formula	functional	distance to the closest Ir atom at the energetically most favorable site [Å]	z_ad − z_top(clean) at the lowest-energy site [Å]	Bader charge at the preferred adsorption site [e]	size of the adatom's Hirshfeld spin moment at its lowest-energy binding site [μ_B]	ΔE_hcp-fcc [eV]
adsorbed Ru monomer on compressively strained Ir(111) (1.5%, biaxial)	r²SCAN+rVV10	2.48	1.95	0.36	2.36	-0.036